Computed values

1. ordered NiAl0.5In0.5 [Pmma], shear strain of +3.6% between the [010] and [100] directions: r²SCAN average nearest-neighbor distance 2.461 angstrom, d_min(Al–first shell) 2.397 angstrom, distance from aluminum to the furthest atom in its first coordination sphere 2.944 angstrom
2. pseudowollastonite-type strontium metasilicate, (010) plane strained biaxially by -1.5%, remaining dimensions unchanged: r²SCAN effective mass of electrons 0.47 m₀
3. epsilon-Ag3Sn, +2% isotropic strain within the (100) plane: PET-OMat-S (machine-learned potential) ΔE vs. the undeformed cell 3.722 meV per atom, direction-averaged in-plane stress σ_ip (positive for tension) 1.396 GPa
4. SrNb2Se6 [P-31m]: BLYP calculated E_gap 0.59 eV
5. Sr2BiI [P4/mmm]: PET-OMat-S (machine-learned potential) enthalpy of formation -1.21 eV per atom
6. 2H-copper gallium oxide, +2% [0001] uniaxial strain: r2SCAN0 calculated E_gap 3.32 eV; vs measured: unstrained CuGaO2 (phase not stated): optical gap 3.6 eV (direct absorption edge, at F and L points)
7. NbAg4 [I4/m]: r2SCAN-L electronic DOS in a window of about ±0.2 eV centered on the Fermi energy 1.006 states/eV per atom
8. barium iron selenide (BaFe2Se4) [I4/m], +1.5% isotropic strain within the (001) plane: LDA (remark: not the ground state; doubtful: the run may have ended in a false, metastable or unconverged electronic or spin state) spin polarisation near the Fermi level -2.04 %
9. indium gallium selenide (InGaSe3) [P6_3/mmc]: MACE-MPA-0 (machine-learned potential) compression modulus 54 GPa
10. chalcopyrite CuBSe2 [I-42d], at 6 GPa: r²SCAN orientationally averaged effective hole mass (harmonic average) 0.375 m₀
11. Cu-Al compound CuAl8 [I4/mmm], -1% isotropic strain within the (001) plane: MACE-MPA-0 (machine-learned potential) atomic volume 15.7 Å3/atom
12. cadmium lead phosphide (CdPbP2) [P-4m2]: HSE06 calculated E_gap 0.00 eV
13. ordered Cs2Cd0.5Zn0.5Sn [C2/m]: r²SCAN orientationally averaged effective hole mass (harmonic average) 0.808 m₀, G_VRH 4.20 GPa, isotropic Young's modulus in the Voigt–Reuss–Hill (VRH) scheme 11.30 GPa, polycrystalline Poisson's ratio ν (Hill average) 0.346, aggregate compressional wave velocity V_P 2.031 km s⁻¹
14. calcium magnesium molybdenum nitride (CaMgMo2N6) [P1], -1% isotropic strain within the (010) plane: r²SCAN effective mass of electrons 0.84 m₀
15. GeSn2 [P-3m1]: PBEsol enthalpy of formation 0.08 eV per atom
16. hafnium aluminum carbide (Hf5Al2C3) [R-3m]: MACE-MPA-0 (machine-learned potential) G_VRH 107.8 GPa, isotropic Young's modulus in the Voigt–Reuss–Hill (VRH) scheme 265.0 GPa, c11 314.6 GPa, c12 89.82 GPa, c13 90.92 GPa, c33 296.7 GPa
17. Pt2MoS4Se2 [P-6m2]: TASK electronic DOS in a window of about ±0.2 eV centered on the Fermi energy 0.404 states/eV per atom
18. MgAg2TeSe4 [Imma]: SevenNet-0 (machine-learned potential) wavenumber of the lowest-lying optical phonon at the Brillouin zone centre (negative if imaginary) -70.06 cm^-1
19. scandium silver indium sulfide (ScAg2InS4) [P2/m]: HSE06 enthalpy of formation -0.93 eV per atom
20. Ni-Au-In compound Ni2AuIn4 [R-3m]: PBEsol+DMFT calculated E_gap 0.00 eV
21. Ba-In compound BaIn [Pm-3m]: PBEsol calculated density 5.740 g cm⁻³, average nearest-neighbor distance 3.618 angstrom, length of lattice vector a 4.178 angstrom, closest interatomic contact involving indium 3.618 angstrom
22. ordered MgSe0.125Te0.875 [R3m]: r²SCAN effective mass of electrons 0.29 m₀
23. magnesium gold antimonide (MgAuSb) [P6_3/mmc]: r²SCAN calculated density 8.232 g cm⁻³, average nearest-neighbor distance 2.851 angstrom, length of lattice vector a 4.585 angstrom, length of lattice vector c 7.601 angstrom, average nearest-neighbor distance at the 3-coordinate Sb site 2.647 angstrom
24. W2VSe4Te2 [P3m1], -2% biaxial strain in the (0001) plane: rVV10 calculated E_gap 0.00 eV